First-principles data

adsorbate-free Ru(0001), surface Ru atom (bonded to 9 Ru, and to Si of the adsorbate; level with the adsorbate-free surface's top heavy atom; one of 2 alike) beside reacted SiH2 (split into SiH (on Ru) and H (on Ru)), areal coverage of 0.99 per square nanometer
functional: r2SCAN on r2SCAN+rVV10 geometries
remark: other products may be lower
atoms-in-molecules (AIM) charge on Ru in the ground state: -0.26 e
Ru Bader charge (core-hole state, incl. hole charge): -0.52 e